Compound & Space group & Case & Method & Remark & Result \\
\hline
Ba$_3$Mo$_2$O$_9$ & #167 & neutral missing O atom, 18e (0.85, 0, 0.25), O-rich environment & r2SCAN meta-GGA & - & unrelaxed formation energy 4.84 eV; change of net moment 0.0 μB \\
Cs6GaSb3 & P21/m & neutral Ga vacancy, Ga-rich & r2SCAN+rVV10 & ends as Sb on Ga's site beside a vacancy of Sb & unrelaxed formation energy 2.87 eV; change of net moment 1 μB \\
Zr$_2$Al$_3$ & #43 & neutral missing Zr atom, in the zirconium-rich limit & r2SCAN meta-GGA & - & unrelaxed formation energy 3.94 eV; change of net moment 0.0 μB \\
NbCoP & #62 & neutral missing P atom, in the phosphorus-rich limit & r2SCAN meta-GGA & - & unrelaxed formation energy 4.06 eV; change of net moment -3.8 μB \\
La2Si2O7 & P1 & neutral O vacancy, site 1a at 0.32 0.82 0.27, O-rich & r2SCAN meta-GGA & - & unrelaxed formation energy 6.40 eV; change of net moment 0.0 μB \\
TaPt2 & Cmcm & neutral Pt vacancy, Pt-rich & r2SCAN meta-GGA & - & unrelaxed formation energy 2.56 eV; change of net moment 0.0 μB \\
La4Ni3O10 & Cmce & neutral La vacancy, site 8f at 0 0.2 0.49, La-rich & r2SCAN+U & - & unrelaxed formation energy 12.43 eV; change of net moment -3 μB \\
C$_4$H$_{20}$MnN$_4$Te$_2$ & #15 & neutral missing C atom, Wyckoff position 8f (0.18, 0.21, 0.15), in the C-rich limit & r2SCAN+rVV10 & - & unrelaxed formation energy 8.20 eV; change of net moment 0.0 μB \\
V$_3$Fe & #223 & neutral missing vanadium atom, in the vanadium-rich limit & r2SCAN meta-GGA & - & unrelaxed formation energy 3.64 eV; change of net moment 0.0 μB \\
LaAlSi$_2$ & #164 & neutral missing La atom, in the lanthanum-rich limit & r2SCAN meta-GGA & - & unrelaxed formation energy 4.07 eV \\
alpha-SnS & #62 & neutral missing Sn atom, in the tin-rich limit & r2SCAN+rVV10 & - & unrelaxed formation energy 2.33 eV; change of net moment 0.0 μB \\
Sr$_2$CuO$_3$ & #71 & neutral missing Cu atom, in the copper-rich limit & r2SCAN meta-GGA & - & unrelaxed formation energy 3.43 eV; change of net moment 1 μB \\
Co2MnAl & Fm-3m & neutral Co vacancy, Co-rich & r2SCAN meta-GGA & - & unrelaxed formation energy 1.79 eV; change of net moment 2 μB \\
Sr$_5$Sn$_2$As$_6$ & #55 & neutral missing Sr atom, 2a site (0, 0, 0), Sr-rich conditions & r2SCAN+rVV10 & - & unrelaxed formation energy 4.95 eV; change of net moment 0.0 μB \\
SrPdP & P63/mmc & neutral P vacancy, P-rich & r2SCAN meta-GGA & - & unrelaxed formation energy 2.83 eV; change of net moment 0.0 μB \\
La3Ni4Ge4 & Immm & neutral Ge vacancy, site 4j at 0.5 0 0.2, Ge-rich & r2SCAN meta-GGA & - & unrelaxed formation energy 3.35 eV; change of net moment 0.0 μB \\